Calculations on PbSe [P6₃/mmc, no. 194] with SCAN (remark: doubtful: it includes the strain energy of another functional's geometry) yield an E_form of -0.45 eV atom⁻¹. Experiment gives PbSe (Fm-3m) a formation enthalpy of -102.93 kJ/mol.
With rigid-ion Morse (force field), we obtain for ordered Sn₀.₅Si₀.₅O₂ [Cmmm, no. 65] (+1% strain along [001], no Poisson relaxation) a strain energy Es of 1.378 meV/atom and a uniaxial stress σ (positive in tension) of 4.327 GPa.
With MACE-MPA-0 (machine-learned potential), we obtain for Ag₂Se [I4/mmm, no. 139] (remark: doubtful) an E_form of -0.06 eV atom⁻¹. As measured, Ag2Se (P212121) has a formation enthalpy of -9 kcal/mol (298 K).
With B3LYP, we obtain for KHV2O6 [R3] a theoretical direct band gap of 3.959 eV.
With MACE-MPA-0 (machine-learned potential), we obtain for Ga2AsSb [Pmm2] (-1.2% biaxial strain in the (100) plane) a cell volume per atom of 26.2 Å³ per atom.
Calculations on Zr₂SrBaO₆ [P4/mmm, no. 123] (+2.4% strain along [001], no Poisson relaxation) with r²SCAN yield an effective mass of electrons of 0.53 mₑ.
With r²SCAN, we obtain for Ni₂Co₃Si₁₀ [I4/mmm, no. 139] a lattice constant a of 3.765 Å, a c lattice constant of 26.66 Å, a calculated density of 5.052 g/cm^3 and a mean distance to the closest neighbouring atom of 2.295 Å.
With SevenNet-0+D3(BJ) (machine-learned potential), we obtain for GeSi2N4 [Cc] (+0.5% uniaxial strain along [010]) a cell volume per atom of 10.2 Å³ per atom.